Computed values

We ran N12 on In3Al2Ga2P2As5 in Cm, monoclinic and found that its cell volume per atom is 23.8 Å³/atom.

When Cs3RbGe2Cl6Br2 in Amm2, orthorhombic is calculated with PET-OMAD-S (machine-learned potential), the cell volume per atom is 33.3 Å³/atom.

When intermetallic Sc4ZrPd5 in P4/mmm, tetragonal is calculated with MACE-MPA-0 (machine-learned potential), the cell volume per atom is 18.3 Å³/atom.

We ran DFT (r2SCAN) on La2AuSi2 (lanthanum gold silicide) in C2/m, monoclinic and found that its cell volume per atom is 24.2 Å³/atom.

When In3Ga3NP4As in P1, triclinic is calculated with DFT (r2SCAN), the cell volume per atom is 21.4 Å³/atom.

We ran DFT-PBEsol on intermetallic Pd2CuAl in Pmmm, orthorhombic (remark: doubtful: it relaxed to a cell whose proportions differ from the given one's by over 8%) and found that its cell volume per atom is 13.4 Å³/atom.

When PrMn2Ge2 (praseodymium manganese germanide) in I4/mmm, tetragonal is calculated with DFT (r2SCAN) (remark: doubtful), the cell volume per atom is 19.8 Å³/atom.

When intermetallic Ca4Ag2AuBi in R-3m, rhombohedral is calculated with DFT-PBEsol, the cell volume per atom is 25.0 Å³/atom.